First-principles data

Formula, Case, Theory, Remark, Shortest bond from adsorbate C to surface Ru [Å], Shortest bond from adsorbate O to surface Ru [Å], C-H bond length within the adsorbate [Å], C-O bond length within the adsorbate [Å]
"HCO on the (0001) face of ruthenium precovered by 1,3-cyclohexadiene at 1.9 per nm²", "1.59 nm² cell, chd: 1,3-cyclohexadiene", rev-vdW-DF2, an adsorbed state may be short-lived, 1.98, 2.15, 1.12, 1.28